Computed values

When a substitutional vanadium impurity at the Mg site in periclase (MgO) (charge +1, 2 unpaired electrons) is calculated with PBEsol (partly with r²SCAN force constants) + T-matrix (remark: not checked against measurements; the defect's scattering is probably a little low; a charged defect's resonance can depend on the cell's size; leaves out scattering by the defect's spin or reorientation; sensitive to a small gap between the defect's levels), the frequency of the lowest phonon-scattering resonance, sharp or broad, determined from scattering phase shifts is 11 THz.
When a substitutional Si impurity at the Zr site in monoclinic ZrO2 (neutral, Si relaxed off the site) is calculated with r²SCAN + T-matrix (remark: not checked against measurements; the host's anharmonic force constants fit less well than usual), the frequency of the lowest phonon-scattering resonance, sharp or broad, determined from scattering phase shifts is 7.5 THz.
When a substitutional C impurity at the Ga site in α-Ga2O3 (charge +1, C relaxed off the site) is calculated with PBEsol (partly with r²SCAN force constants) + T-matrix (remark: not checked against measurements; the defect's scattering is probably a little low; a charged defect's resonance can depend on the cell's size), the frequency of the lowest phonon-scattering resonance, sharp or broad, determined from scattering phase shifts is 4.0 THz.
We ran r²SCAN + T-matrix on a substitutional Li impurity at the C site in 4H-SiC (space group P6_3mc) (4H polytype, quasi-cubic (k) C site, charge -1, Li relaxed off the site, like an interstitial beside a vacancy) (remark: not checked against measurements; the defect's scattering is probably a little low; a charged defect's resonance can depend on the cell's size) and found that its frequency of the lowest phonon-scattering resonance, sharp or broad, determined from scattering phase shifts is 6.8 THz.
We ran PBEsol (partly with r²SCAN force constants) + T-matrix on a substitutional Cr impurity at the In site in zinc indium gallium oxide ZnInGaO4 (space group R3m) (ordered model, neutral, 3 unpaired electrons) (remark: not checked against measurements; leaves out scattering by the defect's spin or reorientation; the real, disordered material conducts heat much less well) and found that its frequency of the lowest phonon-scattering resonance, sharp or broad, determined from scattering phase shifts is 3.9 THz.
When a Ni interstitial defect in cubic diamond (C) (neutral) is calculated with HSE06 (partly with r²SCAN force constants) + T-matrix (remark: not checked against measurements; from a small supercell, whose images affect the defect strongly; rough, as an atom is too loosely held to be harmonic), the frequency of the lowest phonon-scattering resonance, sharp or broad, determined from scattering phase shifts is 1.7 THz.
We ran HSE06 (partly with r²SCAN force constants) + T-matrix on a substitutional Ce impurity at the Al site in wurtzite AlN (charge +1) (remark: not checked against measurements; the defect's scattering is probably a little low; a charged defect's resonance can depend on the cell's size) and found that its frequency of the lowest phonon-scattering resonance, sharp or broad, determined from scattering phase shifts is 2.8 THz.
We ran HSE06 (partly with r²SCAN force constants) + T-matrix on a Fe interstitial defect in β-Si3N4 (space group P6_3/m) (neutral, 2 unpaired electrons) (remark: not checked against measurements; leaves out scattering by the defect's spin or reorientation; this method makes the pure crystal's conductivity far too high) and found that its frequency of the lowest phonon-scattering resonance, sharp or broad, determined from scattering phase shifts is 2.6 THz.
We ran PBEsol (partly with r²SCAN force constants) + T-matrix on interstitial Mg in rutile GeO2 (space group P42/mnm) (charge +2) (remark: not checked against measurements; the defect's scattering is probably a little low; a charged defect's resonance can depend on the cell's size) and found that its frequency of the lowest phonon-scattering resonance, sharp or broad, determined from scattering phase shifts is 3.7 THz.
We ran r²SCAN + T-matrix on a substitutional Mg impurity at the Sn site in rutile SnO2 (space group P4_2/mnm) (charge -2) (remark: not checked against measurements; the defect's scattering is probably a little low; a charged defect's resonance can depend on the cell's size) and found that its frequency of the lowest phonon-scattering resonance, sharp or broad, determined from scattering phase shifts is 4.7 THz.
When a substitutional Sb impurity at the B site in c-BP (charge +1, 1 unpaired electron) is calculated with HSE06 (partly with r²SCAN force constants) + T-matrix (remark: not checked against measurements; leaves out scattering by the defect's spin or reorientation; from a small supercell, whose images affect the defect strongly), the frequency of the lowest phonon-scattering resonance, sharp or broad, determined from scattering phase shifts is 2.9 THz.
We ran HSE06 (partly with r²SCAN force constants) + T-matrix on a Zn interstitial defect in diamond cubic Si (space group Fd-3m) (charge +1, 1 unpaired electron) (remark: not checked against measurements; leaves out scattering by the defect's spin or reorientation) and found that its frequency of the lowest phonon-scattering resonance, sharp or broad, determined from scattering phase shifts is 2.7 THz.